Simulation summary

Within LAK, Ti on Al's site in a stack of amorphous Al2O3 between TiN(001) electrodes with 5.2 more O per nm² (9.4 Å from the electrode's outer plane at interface 1, in the amorphous Al2O3, at a site bonded to 4 O, 8.6×10¹³ per cm²) (remark: one site in one model) is found to have a defect charge q for the Fermi level at that of the electrode of 1 e, a number of electrons donated to the metal gate by the defect, Bader partitioning of 0.38 and a Q<sub>Bader</sub>(Ti) of 2.35 e.
the La_Hf substitutional defect in an Ru(0001)/amorphous HfO<sub>2</sub>/Ru(0001) metal-insulator-metal stack (5.4 Å from the electrode's outer plane at interface 1, in the amorphous HfO2, at a site bonded to 8 O, 10.5×10¹³ per cm²) was studied in HSE06 hybrid DFT (remark: one site in one model; run without spin), where its defect charge q for the Fermi level at that of the electrode equals -1 e, its number of electrons donated to the metal gate by the defect, Bader partitioning equals -0.42, its minimum bond length at the La atom (La–O bond) equals 2.300 Å and its Q<sub>Bader</sub>(La) equals 2.19 e.